[PBEsol+DMFT] bismuth cuprate [I4/mmm, No. 139], (100) surface, 5.9 Å thick film: maximum dynamically screened moment of a d shell in the paramagnetic state = 0.216 μB, instantaneous d-shell moment (maximum over sites) = 0.878 μB, quasiparticle mass enhancement factor m*/mb = 1.138